Formula	System	Functional	Remark	Result
β-Si3N4 (0001) with surface densities of 6.0 nm⁻² for NH2 and 6.0 nm⁻² for NH	Cl atom (in Cl3H5HfN3Ti; bonded to Ti; accepting 2 H bonds from N) of the adsorbed product of the step Hf-N-H* + TiCl4 → Hf-N-TiCl3* + HCl (earlier: HfCl4 binds at N-H and loses Cl as HCl, then NH3 replaces the grafted group's Cl with NH2, releasing HCl (three times)), coverage 0.67 × 10¹⁴ cm⁻²	r²SCAN+rVV10	the product may have lower forms	Cl-Ti bond distance 2.54 Å; shortest d(H···A) of the accepted N–H···A hydrogen bonds 2.26 Å; z − z(top heavy atom of the adsorbate-free surface) 2.1 Å
clean bixbyite In2O3(111) surface	Cl atom (in Cl3Ti; bonded to Ti, and to In of the surface) of reacted TiCl4 (split into Cl3Ti (on In and O) and Cl (on In)), coverage 0.56 × 10¹⁴ cm⁻²	r²SCAN+rVV10	other products may be lower	Cl-Ti bond distance 2.52 Å; Cl(adsorbate)-In(surface) bond distance 2.57 Å; z − z(top heavy atom of the adsorbate-free surface) 1.4 Å